Computed values

splitting of CH₂C(O)CHCCH* into co-products CH₂C(O)CHC* and CH* on the (110) face of molybdenum by r2SCAN+rVV10//rev-vdW-DF2 (remark: the same calculation in rev-vdW-DF2 missed its lab check) -> activation energy from the adsorbed reactant 0.87 eV
O₂(a) → 2 O(a) over Ir(111) predosed with O to 9.7 atoms/nm², A = 1.03 nm² by r2SCAN+rVV10//rev-vdW-DF2 (remark: the same calculation in rev-vdW-DF2 missed its lab check on clean surfaces' barriers; the layer rearranges into a higher form than its reference, and a lower one may exist; the barrier may be too high, as the path starts above the reactants' lowest state; the search may have missed a lower arrangement of the layer) -> activation energy from the adsorbed reactant 0.38 eV
CH₂C(CH₂)N* dissociation to CH₂CN* + CH₂* on CoSi₂(111)-Si by r2SCAN+rVV10//rev-vdW-DF2 (remark: the same calculation in rev-vdW-DF2 missed its lab check) -> activation energy from the adsorbed reactant 1.73 eV
O₂_ad → 2 O_ad on Ru(10-15) by optB88-vdW//rev-vdW-DF2 (remark: the same calculation in rev-vdW-DF2 missed its lab check; it probably has a faster way to split) -> activation energy from the adsorbed reactant 0.00 eV, energy of the activated complex relative to the reactant in the gas phase -2.86 eV
CH₃CH(CH₃)NH₂* → CH₃C(CH₃)NH₂* + H* on Rh(111) by r2SCAN+rVV10//rev-vdW-DF2 (remark: the same calculation in rev-vdW-DF2 missed its lab check; the slab's lower magnetic state isn't used) -> activation energy from the adsorbed reactant 0.76 eV, energy of the activated complex relative to the reactant in the gas phase -0.87 eV
the reaction AlBr3* → AlBr2* + Br* on W(110) by r2SCAN+rVV10//rev-vdW-DF2 (remark: the same calculation in rev-vdW-DF2 missed its lab check; a pose with a barely broken bond is lower) -> activation energy from the adsorbed reactant 0.01 eV
CHCHCHCHCCHC* → CCHCHCHCCHC* + H* on Ni(111) by RPBE//rev-vdW-DF2 -> activation energy from the adsorbed reactant 0.53 eV
dissociation of adsorbed N₂ to 2 adsorbed N atoms on the Si termination of tetragonal MoSi₂(112) by optB88-vdW//rev-vdW-DF2 (remark: the same calculation in rev-vdW-DF2 missed its lab check; the surface itself rearranges) -> activation energy from the adsorbed reactant 1.05 eV, energy of the activated complex relative to the reactant in the gas phase 0.89 eV
elementary step MoNCl₃* → MoNCl₂* + Cl* on β-Mo₂N(001) (Mo/N termination) by rev-vdW-DF2 (remark: this method missed its lab check) -> activation energy from the adsorbed reactant 0.19 eV
the reaction CH3CH(CH)CH3* → CH3CH(C)CH3* + H* on Al/Co-terminated CoAl(110) by optB88-vdW//rev-vdW-DF2 (remark: the same calculation in rev-vdW-DF2 missed its lab check) -> activation energy from the adsorbed reactant 0.01 eV
Co(CH₃CH(CH₃)NCHCNCH(CH₃)CH₃)* dissociating to Co* + CH₃CH(CH₃)NCHCNCH(CH₃)CH₃* on CoSi(100) terminated by both Co and Si by optB88-vdW//rev-vdW-DF2 (remark: the same calculation in rev-vdW-DF2 missed its lab check) -> activation energy from the adsorbed reactant 1.09 eV
WF_ads → W_ads + F_ads on tetragonal-phase WSi₂(112), Si-terminated by optB88-vdW//rev-vdW-DF2 (remark: the same calculation in rev-vdW-DF2 missed its lab check) -> activation energy from the adsorbed reactant 1.05 eV
TiSi(210) surface reaction SiBrI* → SiBr* + I* (Si-terminated slab, cell edges b < c < a) by RPBE//rev-vdW-DF2 -> activation energy from the adsorbed reactant 0.15 eV
the reaction SiCl2I* → SiCl2* + I* on Si-terminated NbSi2(10-12) by r2SCAN+rVV10//rev-vdW-DF2 (remark: the same calculation in rev-vdW-DF2 missed its lab check) -> activation energy from the adsorbed reactant 0.07 eV
SiClF₃* -> SiClF₂* + F* on δ-Ni₂Si(100) with Ni termination, in the b < a < c setting by optB88-vdW//rev-vdW-DF2 (remark: the same calculation in rev-vdW-DF2 missed its lab check; DFT didn't follow the whole path) -> activation energy from the adsorbed reactant 0.79 eV, energy of the activated complex relative to the reactant in the gas phase 0.24 eV
CH₃C(C)O* ⟶ CH₃CC* + O* dissociation on the mixed Ru/Si-terminated (110) facet of RuSi (CsCl type) by optB88-vdW//rev-vdW-DF2 (remark: the same calculation in rev-vdW-DF2 missed its lab check; the barrier may be far too high, as the path may not begin at the reactant's lowest pose) -> activation energy from the adsorbed reactant 0.88 eV
CH₂CH₂OH* → CH₂CHOH* + H* on Co(0001) by optB88-vdW//rev-vdW-DF2 (remark: the same calculation in rev-vdW-DF2 missed its lab check) -> activation energy from the adsorbed reactant 0.49 eV
elementary step SiH₃SiH₂SiH₂* → SiH₂SiH₂* + SiH₃* on Si-terminated PtSi(011) (b < a < c setting) by rev-vdW-DF2 (remark: this method missed its lab check) -> activation energy from the adsorbed reactant 0.52 eV
the reaction SiIOC(CH3)(CHC(CH3)(O))* → acac* + SiI* on Si-terminated IrSi(011) (axes b < a < c), acac: acetylacetonate by RPBE//rev-vdW-DF2 (remark: a much lower path may exist) -> activation energy from the adsorbed reactant 1.04 eV
CH₂CCC(ads) → CH₂C(ads) + C2(ads) on mixed-terminated (Ni/Si) NiSi(111) by rev-vdW-DF2 (remark: this method missed its lab check; the surface itself rearranges; the barrier may be far too high, as the path may not begin at the reactant's lowest pose) -> activation energy from the adsorbed reactant 2.04 eV
splitting of chemisorbed CH₃CCH₂ into adsorbed CH₂CCH₂ and a hydrogen adatom on Al-terminated θ-CuAl₂(001) by r2SCAN+rVV10//rev-vdW-DF2 (remark: the same calculation in rev-vdW-DF2 missed its lab check) -> activation energy from the adsorbed reactant 1.53 eV
the reaction CF3C(O)CC(O)CF(O)O* → CF3C(O)CC(O)CFO* + O* on Cu(111) by r2SCAN+rVV10//rev-vdW-DF2 (remark: the same calculation in rev-vdW-DF2 missed its lab check) -> activation energy from the adsorbed reactant 0.56 eV
dissociation of adsorbed cyclo[CH₂CH₂CHCHCH] into adsorbed CpH and H on the Hf/N-terminated HfN(100) surface by r2SCAN+rVV10//rev-vdW-DF2 (remark: the same calculation in rev-vdW-DF2 missed its lab check; the program warned about an electronic state) -> activation energy from the adsorbed reactant 1.24 eV
dissociation of adsorbed CH₃CH₂CH₃ into CH₃CH₂CH₂* and H* on Si-terminated C54 TiSi₂(111) by r2SCAN+rVV10//rev-vdW-DF2 (remark: the same calculation in rev-vdW-DF2 missed its lab check) -> activation energy from the adsorbed reactant 1.47 eV, energy of the activated complex relative to the reactant in the gas phase 1.18 eV
loss of one I atom from adsorbed AlI₃ to the Al/Sc-terminated Al₃Sc(111) surface, leaving AlI₂* and I* by rev-vdW-DF2 (remark: this method missed its lab check) -> activation energy from the adsorbed reactant 0.19 eV, energy of the activated complex relative to the reactant in the gas phase -2.34 eV